| Formula | Case | Theory | Remark | Minimum energy thermochemically required for the reaction at 0 K [eV] |
|---|---|---|---|---|
| the gas-phase dissociative electron attachment e⁻ + Ru(C2H4) → Ru⁻ + C2H4 | - | PBE0-D3(BJ)//ωB97X-D3(BJ) | not checked against measurements; an atom's spin-orbit lowering may be too small | 0.78 |
| the gas-phase ion-pair formation e⁻ + Co(C2Me2)(CO)(NO) → Co(C2Me2)(CO)⁺ + NO⁻ + e⁻ | C2Me2: 2-butyne | r2SCAN-D4//ωB97X-D3(BJ) | not checked against measurements | 9.02 |